Simulation summary

At the HSE level, ReNiBaO6 in C2 shows a sizes of the largest moments within atomic spheres (Ni) of 0.91 μB.
At the HSE level, PaRb2F6 in P42/mnm shows a sizes of the largest moments within atomic spheres (Pa) of 0.79 μB.